Simulation summary

At the r²SCAN level, the (120) AuLa3O surface [Pnma] shows a workfunction of 2.6 eV.
At the HSE06 level, Na8TbPaMo8O32 [I-4] (remark: 4f levels left out) shows a theoretical bandgap energy of 4.7 eV.
At the r²SCAN level, Al3C6Ti4 [P63/mmc] shows a calculated density of 4.16 g/cc, an E_compound − E_competing phases of 38 meV atom⁻¹, a cohesive energy Ec of 6.43 eV/atom and a density of states at the Fermi level of 0.09 per eV per atom.
According to HSE06, Ga2Se3 [R-3m] has a theoretical bandgap energy of 0.1 eV. Experiment gives Ga2Se3 (β, Cc) a band gap of 2.04 eV (77 K, indirect, electroabsorption).
At the r2SCAN+rVV10 level, AsBaKO4 [Pnma] shows a cell volume per atom of 17 Å³/atom.
According to r²SCAN, the (101) surface of HfTa5C5 [C2/m] has a workfunction of 3.6 eV.
At the HSE06 level, Gd3InO6 [Ia-3] shows a theoretical smallest valence-to-conduction band separation at the same k-point of 3.74 eV.
According to r2SCAN+rVV10, BaNa2O7Ta2 [I4/mmm] (remark: with most of the surface rearranged) has an elongation of the equilibrium crystal shape of 1, a Wulff shape flatness of 1.76, a percentage area of the main crystallographic form in the equilibrium habit of 46 %, a surface energy weighted by Wulff facet area fractions of 0.92 J m-2, a formation energy of a 5-nanometer particle of -2.880 eV/atom and a sphericity of the equilibrium crystal shape of 0.85.
According to r²SCAN, Ca3TlN [Pm-3m] has a cell volume per atom of 24 Å³/atom.
At the r2SCANh level, Al7Cu16GaIn8S16Se16 [P1] shows an E_f of -0.8 eV/atom.
At the r2SCAN+rVV10 level, Sc6SbS4 [Cmcm] shows a shear modulus G of 45 GPa and a Young's modulus E of 117 GPa.
According to r²SCAN, cubic perovskite H3LiSr has a calculated density of 2.96 g/cc, an E_compound − E_competing phases of -23 meV atom⁻¹ and a cohesive energy Ec of 2.68 eV/atom. As measured, H3LiSr (Pm-3m) has a density of 2.877 g/cm³ (perovskite, X-ray powder diffraction).
According to r²SCAN, the (100) Pt4Si4Sr surface [I422] has a workfunction of 3.2 eV.
According to r2SCAN+rVV10, GaITe [Pnma] has a calculated density of 5.15 g/cc, an E_compound − E_competing phases of -37 meV atom⁻¹ and a cohesive energy Ec of 2.82 eV/atom. Experimentally, GaITe (phase not stated) has a density of 4.75 g/cm³.
At the HSE06 level, B4CaO7 [Pmn21] shows a theoretical bandgap energy of 8.6 eV.
According to r2SCAN+rVV10, the (102) Ag6BaSn2 surface [P4/mmm] has a specific surface energy of 0.9 J m-2.
According to HSE06, GaInO4Zn [P2/m] has an E_f of -1.7 eV/atom.
At the r²SCAN level, the (010) surface of MnFe3Al2 [Cmmm] shows a workfunction of 4.6 eV.
According to a fit to the RPA's screening (on r2SCAN's bands), cation-ordered wurtzite N4WZn3 has a range-separation parameter μ of 1.40 Å⁻¹.
According to derived from a search for surface states (r2SCAN+rVV10), Pb4SnTe5 [R-3m] has a surface band gap as a percentage of the bulk gap at the semi-local level of 100 %.
At the r²SCAN level, AuCuF5 [P-1] shows a shear modulus G of 17 GPa and a Young's modulus E of 46 GPa.
At the r²SCAN level, Se4Ti5 [I4/m] (non-spin-polarized) shows an E_f of -1.2 eV/atom.
According to r2SCAN+rVV10, KNaNbNdO5 [P4/nmm] has an E_f of -2.9 eV/atom.
At the HSE06 level, Bi16CuO48Sr7 [C2/m] shows a cell volume per atom of 16 Å³/atom.
According to r2SCAN+rVV10, Cd2Ge2SbP3 [C2] has a cell volume per atom of 24 Å³/atom.
At the r²SCAN level, the (100) surface of Ba2AlGe2 [Immm] shows a workfunction of 1.6 eV.
At the r2SCAN+rVV10 level, Cd3Sb16Sn8VZn4 [P1] shows a calculated density of 5.67 g/cc, an E_compound − E_competing phases of 48 meV atom⁻¹ and a cohesive energy Ec of 2.79 eV/atom.
According to PBEsol, the (10-3) Al7CuN16Ti8 surface [P-1] has a specific surface energy of 1.4 J m-2.
According to r²SCAN, the (010) Ag2Se3Si surface [Cmc21] has a specific surface energy of 0.2 J m-2.
At the DD-RSH-CAM with spin-orbit coupling level, thortveitite-type As2Ca2O7 shows a theoretical minimum direct energy gap less the fundamental gap with the dielectric-dependent range-separated hybrid DD-RSH-CAM of 0.00 eV.
According to the study of adsorption in BEEF-vdW (on RPBE's structures), the (100) Au6CdIn surface [Amm2] (slab: large) has a BEEF-vdW error estimate for E_ads(H) of 0.15 eV, a BEEF-vdW error estimate for E_ads(O) of 0.28 eV and a BEEF-vdW ensemble uncertainty in the adsorption energy difference between H and O of 0.25 eV.
According to r2SCAN+rVV10, the (0001) Br2La2Sb surface [R-3m] has a specific surface energy of 0.1 J m-2.